crystal & symmetry & functional & atomic volume [Å³ per atom] \\
\hline
NaSbBr6 & P42/m & r2SCAN+rVV10 & 31 \\
MnBeGe & P63/mmc & r²SCAN & 13 \\